Simulation summary

Calculations on the etch step (*N)3Si(OH) + H2O(g) → (*N)2Si(OH)2 + *NH (H2O breaking the Si-N back bond, with a neighbouring group of the surface as the proton's relay) on NH2/NH-terminated β-Si3N4(10-10) (4.5 NH2/nm², 4.5 NH/nm²) (1.32 nm² cell) with r²SCAN+rVV10 (remark: not checked against measurements) yield a reactant adsorption energy (negative if bound) of -0.62 eV, an E(product) − E(separated reactants) of -0.30 eV and a reaction energy at the most favourable site found (product relative to separated reactants) of -0.42 eV.

Calculations on Al on Ge's site in diamond-cubic Ge (Fd-3m) (at the measured lattice, charge -1, Td symmetry) with PBEsol yield an Al–Ge separation averaged over 4 neighbours of the defect's aluminum atom (64-site supercell, single-k-point sampling) of 2.440 Å.

Calculations on a nearest-neighbor S_Si–Te_Si pair in diamond cubic Si (Fd-3m) (net spin 1 μB at charge +1 and 0 μB at charge 0) with DD-r²SCAN (remark: depends on the cell's size; such values missed their lab check) yield a vertical luminescence energy for conduction-band electron capture, initial defect charge +1 of 0.12 eV, a vertical photoionisation energy for electron release from charge state 0 of 0.14 eV, a vertical emission energy for radiative capture of a hole by the defect in charge state 0 of 1.01 eV and a vertical photoionization energy for hole emission from charge state +1 of 1.03 eV.

Calculations on an In atom (bonded to 5 O; 2.70 Å from the defect) at an O vacancy (charge +2; the missing O was bonded to 4 In; nearest metals In at 2.3 Å, In at 2.7 Å, In at 2.7 Å, In at 2.9 Å and In at 3.5 Å) in amorphous InZnO_x (In/Zn = 5/1) with LAK on r²SCAN geometries (remark: such values missed their lab check, which had only other elements; a learned potential made the glass; includes a lasting rearrangement of the glass) yield a ¹¹⁵In quadrupole coupling C_Q (eQV_zz/h) of 410 MHz.